## gaseous As(SH)2, name: bis(sulfanyl)arsenic
G0W0@ωB97X-D3(BJ)//ωB97X-D3(BJ) results
remark: not checked against measurements
vertical ionization energy from occupied level 1 (counted from the HOMO, degenerate levels as one): 7.7 eV
vertical ionization energy from occupied level 2 (counted from the HOMO, degenerate levels as one): 9.7 eV
vertical ionization energy from occupied level 3 (counted from the HOMO, degenerate levels as one): 10.1 eV
vertical ionization energy from occupied level 4 (counted from the HOMO, degenerate levels as one): 10.4 eV
vertical ionization energy from occupied level 5 (counted from the HOMO, degenerate levels as one): 10.7 eV
vertical ionization energy from occupied level 6 (counted from the HOMO, degenerate levels as one): 10.8 eV

## gaseous dmp, name: 3-dimethylaminopropyl radical
G0W0@ωB97X-D3(BJ)//ωB97X-D3(BJ) results
remark: not checked against measurements
vertical ionization energy from occupied level 1 (counted from the HOMO, degenerate levels as one): 8.3 eV
vertical ionization energy from occupied level 2 (counted from the HOMO, degenerate levels as one): 8.6 eV
vertical ionization energy from occupied level 3 (counted from the HOMO, degenerate levels as one): 12.1 eV
vertical ionization energy from occupied level 4 (counted from the HOMO, degenerate levels as one): 12.4 eV
vertical ionization energy from occupied level 5 (counted from the HOMO, degenerate levels as one): 12.9 eV
vertical ionization energy from occupied level 6 (counted from the HOMO, degenerate levels as one): 13.2 eV

## gaseous SnH3(NMe2), name: (dimethylamido)trihydridotin
G0W0@ωB97X-D3(BJ)//ωB97X-D3(BJ) results
vertical ionization energy from occupied level 1 (counted from the HOMO, degenerate levels as one): 8.4 eV

## gaseous SbHF, name: fluorohydridoantimony
G0W0@ωB97X-D3(BJ)//ωB97X-D3(BJ) results
remark: not checked against measurements
vertical ionization energy from occupied level 1 (counted from the HOMO, degenerate levels as one): 8.8 eV
vertical ionization energy from occupied level 2 (counted from the HOMO, degenerate levels as one): 10.9 eV
vertical ionization energy from occupied level 3 (counted from the HOMO, degenerate levels as one): 11.3 eV
vertical ionization energy from occupied level 4 (counted from the HOMO, degenerate levels as one): 14.2 eV
vertical ionization energy from occupied level 5 (counted from the HOMO, degenerate levels as one): 14.3 eV
vertical ionization energy from occupied level 6 (counted from the HOMO, degenerate levels as one): 14.7 eV

## gaseous SiMe2(OiPr), name: isopropoxodimethylsilicon
G0W0@ωB97X-D3(BJ)//ωB97X-D3(BJ) results
remark: not checked against measurements
vertical ionization energy from occupied level 1 (counted from the HOMO, degenerate levels as one): 7.4 eV
vertical ionization energy from occupied level 2 (counted from the HOMO, degenerate levels as one): 10.4 eV
vertical ionization energy from occupied level 3 (counted from the HOMO, degenerate levels as one): 10.6 eV
vertical ionization energy from occupied level 4 (counted from the HOMO, degenerate levels as one): 10.9 eV
vertical ionization energy from occupied level 5 (counted from the HOMO, degenerate levels as one): 11.3 eV
vertical ionization energy from occupied level 6 (counted from the HOMO, degenerate levels as one): 11.4 eV

## gaseous InMe(OiPr), name: isopropoxo(methyl)indium
G0W0@ωB97X-D3(BJ)//ωB97X-D3(BJ) results
remark: not checked against measurements
vertical ionization energy from occupied level 1 (counted from the HOMO, degenerate levels as one): 7.5 eV
vertical ionization energy from occupied level 2 (counted from the HOMO, degenerate levels as one): 9.3 eV
vertical ionization energy from occupied level 3 (counted from the HOMO, degenerate levels as one): 9.4 eV
vertical ionization energy from occupied level 4 (counted from the HOMO, degenerate levels as one): 9.9 eV
vertical ionization energy from occupied level 5 (counted from the HOMO, degenerate levels as one): 10.8 eV
vertical ionization energy from occupied level 6 (counted from the HOMO, degenerate levels as one): 11.5 eV

## gaseous WOCl3, name: trichlorooxotungsten
G0W0@ωB97X-D3(BJ)//ωB97X-D3(BJ) results
remark: not checked against measurements
vertical ionization energy from occupied level 1 (counted from the HOMO, degenerate levels as one): 8.4 eV
vertical ionization energy from occupied level 2 (counted from the HOMO, degenerate levels as one): 11.8 eV
vertical ionization energy from occupied level 3 (counted from the HOMO, degenerate levels as one): 12.2 eV
vertical ionization energy from occupied level 4 (counted from the HOMO, degenerate levels as one): 12.2 eV
vertical ionization energy from occupied level 5 (counted from the HOMO, degenerate levels as one): 12.4 eV
vertical ionization energy from occupied level 6 (counted from the HOMO, degenerate levels as one): 13.0 eV

## gaseous AlHF2, name: difluorohydridoaluminium
G0W0@ωB97X-D3(BJ)//ωB97X-D3(BJ) results
vertical ionization energy from occupied level 1 (counted from the HOMO, degenerate levels as one): 13.4 eV

## gaseous Mg(OEt), name: ethoxomagnesium
G0W0@ωB97X-D3(BJ)//ωB97X-D3(BJ) results
remark: not checked against measurements
vertical ionization energy from occupied level 1 (counted from the HOMO, degenerate levels as one): 7.6 eV
vertical ionization energy from occupied level 2 (counted from the HOMO, degenerate levels as one): 9.4 eV
vertical ionization energy from occupied level 3 (counted from the HOMO, degenerate levels as one): 12.8 eV
vertical ionization energy from occupied level 4 (counted from the HOMO, degenerate levels as one): 13.0 eV
vertical ionization energy from occupied level 5 (counted from the HOMO, degenerate levels as one): 13.7 eV
vertical ionization energy from occupied level 6 (counted from the HOMO, degenerate levels as one): 15.1 eV

## gaseous SnF(NH2)2, name: diamidofluorotin
G0W0@ωB97X-D3(BJ)//ωB97X-D3(BJ) results
remark: not checked against measurements
vertical ionization energy from occupied level 1 (counted from the HOMO, degenerate levels as one): 8.6 eV
vertical ionization energy from occupied level 2 (counted from the HOMO, degenerate levels as one): 9.9 eV
vertical ionization energy from occupied level 3 (counted from the HOMO, degenerate levels as one): 10.5 eV
vertical ionization energy from occupied level 4 (counted from the HOMO, degenerate levels as one): 10.6 eV
vertical ionization energy from occupied level 5 (counted from the HOMO, degenerate levels as one): 11.4 eV
vertical ionization energy from occupied level 6 (counted from the HOMO, degenerate levels as one): 12.7 eV

## gaseous AlMe2(PH3), name: dimethyl(phosphine)aluminium
G0W0@ωB97X-D3(BJ)//ωB97X-D3(BJ) results
remark: not checked against measurements
vertical ionization energy from occupied level 1 (counted from the HOMO, degenerate levels as one): 6.2 eV
vertical ionization energy from occupied level 2 (counted from the HOMO, degenerate levels as one): 9.5 eV
vertical ionization energy from occupied level 3 (counted from the HOMO, degenerate levels as one): 9.7 eV
vertical ionization energy from occupied level 4 (counted from the HOMO, degenerate levels as one): 10.5 eV
vertical ionization energy from occupied level 5 (counted from the HOMO, degenerate levels as one): 10.7 eV
vertical ionization energy from occupied level 6 (counted from the HOMO, degenerate levels as one): 13.2 eV

## gaseous AlF3(C2H4), name: (ethylene)trifluoroaluminium
G0W0@ωB97X-D3(BJ)//ωB97X-D3(BJ) results
vertical ionization energy from occupied level 1 (counted from the HOMO, degenerate levels as one): 12.7 eV

## gaseous LaCl3(C2H4), name: trichloro(ethylene)lanthanum
G0W0@ωB97X-D3(BJ)//ωB97X-D3(BJ) results
remark: not checked against measurements
vertical ionization energy from occupied level 1 (counted from the HOMO, degenerate levels as one): 11.1 eV
vertical ionization energy from occupied level 2 (counted from the HOMO, degenerate levels as one): 11.5 eV
vertical ionization energy from occupied level 3 (counted from the HOMO, degenerate levels as one): 12.0 eV
vertical ionization energy from occupied level 4 (counted from the HOMO, degenerate levels as one): 12.6 eV
vertical ionization energy from occupied level 5 (counted from the HOMO, degenerate levels as one): 14.7 eV
vertical ionization energy from occupied level 6 (counted from the HOMO, degenerate levels as one): 16.6 eV

## gaseous TeCl(OiPr), name: chloro(isopropoxo)tellurium
G0W0@ωB97X-D3(BJ)//ωB97X-D3(BJ) results
vertical ionization energy from occupied level 1 (counted from the HOMO, degenerate levels as one): 8.3 eV

## gaseous FeI2(CO), name: carbonyldiiodoiron
G0W0@ωB97X-D3(BJ)//ωB97X-D3(BJ) results
remark: not checked against measurements
vertical ionization energy from occupied level 1 (counted from the HOMO, degenerate levels as one): 9.5 eV
vertical ionization energy from occupied level 2 (counted from the HOMO, degenerate levels as one): 9.6 eV
vertical ionization energy from occupied level 3 (counted from the HOMO, degenerate levels as one): 9.7 eV
vertical ionization energy from occupied level 4 (counted from the HOMO, degenerate levels as one): 9.7 eV
vertical ionization energy from occupied level 5 (counted from the HOMO, degenerate levels as one): 9.8 eV
vertical ionization energy from occupied level 6 (counted from the HOMO, degenerate levels as one): 10.0 eV

## gaseous CuBr2, name: copper dibromide
G0W0@ωB97X-D3(BJ)//ωB97X-D3(BJ) results
remark: not checked against measurements
vertical ionization energy from occupied level 1 (counted from the HOMO, degenerate levels as one): 10.4 eV
vertical ionization energy from occupied level 2 (counted from the HOMO, degenerate levels as one): 10.6 eV
vertical ionization energy from occupied level 3 (counted from the HOMO, degenerate levels as one): 11.0 eV
vertical ionization energy from occupied level 4 (counted from the HOMO, degenerate levels as one): 11.3 eV
vertical ionization energy from occupied level 5 (counted from the HOMO, degenerate levels as one): 11.5 eV
vertical ionization energy from occupied level 6 (counted from the HOMO, degenerate levels as one): 11.6 eV

## gaseous S(OH), name: hydroxosulfur
G0W0@ωB97X-D3(BJ)//ωB97X-D3(BJ) results
remark: not checked against measurements
vertical ionization energy from occupied level 1 (counted from the HOMO, degenerate levels as one): 9.6 eV
vertical ionization energy from occupied level 2 (counted from the HOMO, degenerate levels as one): 10.0 eV
vertical ionization energy from occupied level 3 (counted from the HOMO, degenerate levels as one): 10.4 eV
vertical ionization energy from occupied level 4 (counted from the HOMO, degenerate levels as one): 13.9 eV
vertical ionization energy from occupied level 5 (counted from the HOMO, degenerate levels as one): 14.8 eV
vertical ionization energy from occupied level 6 (counted from the HOMO, degenerate levels as one): 15.2 eV

## gaseous AlBr3(NCMe), name: (acetonitrile)tribromoaluminium
G0W0@ωB97X-D3(BJ)//ωB97X-D3(BJ) results
vertical ionization energy from occupied level 1 (counted from the HOMO, degenerate levels as one): 9.8 eV

## gaseous WCl2(NH2), name: amidodichlorotungsten
G0W0@ωB97X-D3(BJ)//ωB97X-D3(BJ) results
remark: not checked against measurements
vertical ionization energy from occupied level 1 (counted from the HOMO, degenerate levels as one): 7.9 eV
vertical ionization energy from occupied level 2 (counted from the HOMO, degenerate levels as one): 8.5 eV
vertical ionization energy from occupied level 3 (counted from the HOMO, degenerate levels as one): 9.1 eV
vertical ionization energy from occupied level 4 (counted from the HOMO, degenerate levels as one): 10.9 eV
vertical ionization energy from occupied level 5 (counted from the HOMO, degenerate levels as one): 11.8 eV
vertical ionization energy from occupied level 6 (counted from the HOMO, degenerate levels as one): 11.9 eV

## gaseous Ru(CO), name: carbonylruthenium
G0W0@ωB97X-D3(BJ)//ωB97X-D3(BJ) results
remark: not checked against measurements
vertical ionization energy from occupied level 1 (counted from the HOMO, degenerate levels as one): 7.3 eV
vertical ionization energy from occupied level 2 (counted from the HOMO, degenerate levels as one): 7.7 eV
vertical ionization energy from occupied level 3 (counted from the HOMO, degenerate levels as one): 8.2 eV
vertical ionization energy from occupied level 4 (counted from the HOMO, degenerate levels as one): 8.9 eV
vertical ionization energy from occupied level 5 (counted from the HOMO, degenerate levels as one): 14.5 eV
vertical ionization energy from occupied level 6 (counted from the HOMO, degenerate levels as one): 17.7 eV

## gaseous SiH2(OSiH3), name: dihydrido(siloxo)silicon
G0W0@ωB97X-D3(BJ)//ωB97X-D3(BJ) results
remark: not checked against measurements
vertical ionization energy from occupied level 1 (counted from the HOMO, degenerate levels as one): 8.6 eV
vertical ionization energy from occupied level 2 (counted from the HOMO, degenerate levels as one): 11.8 eV
vertical ionization energy from occupied level 3 (counted from the HOMO, degenerate levels as one): 12.1 eV
vertical ionization energy from occupied level 4 (counted from the HOMO, degenerate levels as one): 12.3 eV
vertical ionization energy from occupied level 5 (counted from the HOMO, degenerate levels as one): 12.8 eV
vertical ionization energy from occupied level 6 (counted from the HOMO, degenerate levels as one): 14.1 eV

## gaseous Ir(allyl)(CO)3, name: (allyl)tricarbonyliridium
G0W0@ωB97X-D3(BJ)//ωB97X-D3(BJ) results
remark: not checked against measurements
vertical ionization energy from occupied level 1 (counted from the HOMO, degenerate levels as one): 8.0 eV
vertical ionization energy from occupied level 2 (counted from the HOMO, degenerate levels as one): 9.2 eV
vertical ionization energy from occupied level 3 (counted from the HOMO, degenerate levels as one): 9.3 eV
vertical ionization energy from occupied level 4 (counted from the HOMO, degenerate levels as one): 10.2 eV
vertical ionization energy from occupied level 5 (counted from the HOMO, degenerate levels as one): 10.5 eV
vertical ionization energy from occupied level 6 (counted from the HOMO, degenerate levels as one): 11.6 eV

## gaseous Hf(NEtMe), name: (ethylmethylamido)hafnium
G0W0@ωB97X-D3(BJ)//ωB97X-D3(BJ) results
remark: not checked against measurements
vertical ionization energy from occupied level 1 (counted from the HOMO, degenerate levels as one): 5.7 eV
vertical ionization energy from occupied level 2 (counted from the HOMO, degenerate levels as one): 6.2 eV
vertical ionization energy from occupied level 3 (counted from the HOMO, degenerate levels as one): 6.8 eV
vertical ionization energy from occupied level 4 (counted from the HOMO, degenerate levels as one): 8.8 eV
vertical ionization energy from occupied level 5 (counted from the HOMO, degenerate levels as one): 11.3 eV
vertical ionization energy from occupied level 6 (counted from the HOMO, degenerate levels as one): 12.7 eV

## gaseous Mo(EtCp)2H2, name: bis(ethylcyclopentadienyl)dihydridomolybdenum
G0W0@ωB97X-D3(BJ)//ωB97X-D3(BJ) results
remark: not checked against measurements
vertical ionization energy from occupied level 1 (counted from the HOMO, degenerate levels as one): 6.1 eV
vertical ionization energy from occupied level 2 (counted from the HOMO, degenerate levels as one): 8.6 eV
vertical ionization energy from occupied level 3 (counted from the HOMO, degenerate levels as one): 9.0 eV
vertical ionization energy from occupied level 4 (counted from the HOMO, degenerate levels as one): 9.2 eV
vertical ionization energy from occupied level 5 (counted from the HOMO, degenerate levels as one): 9.3 eV
vertical ionization energy from occupied level 6 (counted from the HOMO, degenerate levels as one): 9.5 eV